Computed values

r²SCAN gives an In atom (with a share of the trapped electrons; neighbours O at 2.11, 2.21, 2.21 and 2.57 Å; nearest metal Zn at 2.55 Å; 3.24 Å from the defect) at interstitial H (charge -1; as a hydroxyl; nearest metals Zn at 2.4 Å, Zn at 2.4 Å, Zn at 2.7 Å, Zn at 2.7 Å and Zn at 3.0 Å) in amorphous indium-zinc oxide (1:5 In:Zn) (remark: a learned potential made the glass; it may ionize in a larger cell; metals trap two of the electrons, and in HSE06 such forms are almost never as stable as charge +1; includes a lasting rearrangement of the glass) an increase in s-electron count within the atomic sphere relative to the same atom without the defect of 0.19.

r²SCAN predicts that a Zn atom (with a share of the trapped electrons; neighbours O at 1.92, 2.00 and 2.02 Å; nearest metal Zn at 2.41 Å; 1.82 Å from the defect) at an O vacancy with one H 3.7 Å away (charge -1; as H on metal; the missing O was bonded to 1 In and 2 Zn; the metals nearest to the vacant site are Zn at 1.7 Å, In at 1.8 Å, Zn at 1.8 Å, Zn at 3.0 Å and In at 3.4 Å) in amorphous indium-zinc oxide (2:1 In:Zn) (remark: a learned potential made the glass; it may ionize in a larger cell; metals trap two of the electrons, and in HSE06 such forms are almost never as stable as charge +1) has an increase in s-electron count within the atomic sphere relative to the same atom without the defect of 0.07.

r²SCAN gives an In atom (with a share of the trapped electrons; neighbours O at 2.16, 2.26, 2.27, 2.29 and 2.29 Å; nearest metal Zn at 3.13 Å; 1.96 Å from the defect) at an O vacancy (charge 0; the missing O was bonded to 3 In; nearest metals In at 2.0 Å, In at 2.3 Å, In at 2.6 Å, Zn at 3.2 Å and Zn at 3.3 Å) in amorphous In-Zn oxide (In:Zn = 1:1) (remark: a learned potential made the glass; it may ionize in a larger cell) an increase in s-electron count within the atomic sphere relative to the same atom without the defect of 0.09.

r²SCAN gives a Zn atom (with a share of the trapped electrons; neighbours O at 1.94, 1.95 and 2.20 Å; nearest metal In at 2.61 Å; 4.12 Å from the defect) at interstitial H (charge -1; as a hydroxyl; nearest metals Ga at 2.4 Å, In at 2.5 Å, Ga at 2.7 Å, Zn at 2.7 Å and In at 2.7 Å) in amorphous In-Ga-Zn oxide (In:Ga:Zn = 2:1:1) (remark: a learned potential made the glass; metals trap two of the electrons, and in HSE06 such forms are almost never as stable as charge +1; includes a lasting rearrangement of the glass) an increase in s-electron count within the atomic sphere relative to the same atom without the defect of 0.05.

r²SCAN gives an In atom (with a share of the trapped electrons; neighbours O at 2.10, 2.10 and 2.17 Å; nearest metal Ga at 2.50 Å; 4.76 Å from the defect) at interstitial H (charge -1; as a hydroxyl; nearest metals Ga at 2.3 Å, Ga at 2.4 Å, Ga at 2.6 Å, Ga at 3.0 Å and In at 3.3 Å) in amorphous indium-gallium oxide (1:2 In:Ga) (remark: a learned potential made the glass; metals trap two of the electrons, and in HSE06 such forms are almost never as stable as charge +1) an increase in s-electron count within the atomic sphere relative to the same atom without the defect of 0.21.

r²SCAN gives a Ga atom (with a share of the trapped electrons; neighbours O at 1.89, 1.90 and 1.90 Å; nearest metal Ga at 2.44 Å; 3.6 Å from the defect) at interstitial H (charge -1; as a hydroxyl; nearest metals Ga at 2.4 Å, Ga at 2.5 Å, Ga at 2.6 Å, Ga at 2.6 Å and Ga at 2.9 Å) in amorphous Ga2O3 (a-Ga2O3) (remark: a learned potential made the glass; metals trap two of the electrons; includes a lasting rearrangement of the glass) an increase in s-electron count within the atomic sphere relative to the same atom without the defect of 0.10.

r²SCAN predicts that a Ga atom (with a share of the trapped electrons; neighbours O at 1.90, 1.93 and 2.05 Å; nearest metal Ga at 2.49 Å; 1.74 Å from the defect) at an O vacancy (charge 0; the missing O was bonded to 3 Ga; nearest metals Ga at 1.5 Å, Ga at 1.7 Å, Ga at 2.4 Å, Ga at 3.1 Å and Ga at 3.4 Å) in amorphous gallium-zinc oxide (5:1 Ga:Zn) (remark: a learned potential made the glass) has an increase in s-electron count within the atomic sphere relative to the same atom without the defect of 0.16.

r²SCAN predicts that an In atom (with a share of the trapped electrons; neighbours O at 2.06, 2.22, 2.23 and 2.37 Å; nearest metal In at 2.93 Å; 1.95 Å from the defect) at an O vacancy holding one H (charge -1; as H on metal; the missing O was bonded to 3 In; nearest metals In at 1.7 Å, In at 1.9 Å, In at 2.3 Å, Zn at 3.0 Å and In at 3.8 Å) in amorphous indium-zinc oxide (5:1 In:Zn) (remark: a learned potential made the glass; it may ionize in a larger cell; metals trap two of the electrons, and in HSE06 such forms are almost never as stable as charge +1) has an increase in s-electron count within the atomic sphere relative to the same atom without the defect of 0.11.